DFT results

the Σ21 (541)[-111] symmetric tilt grain boundary in rock-salt TiN was studied in DFT-r2SCAN, where its shortest N-N distance equals 2.57 Å, its shortest N-Ti distance equals 1.92 Å and its shortest Ti-Ti distance equals 2.61 Å.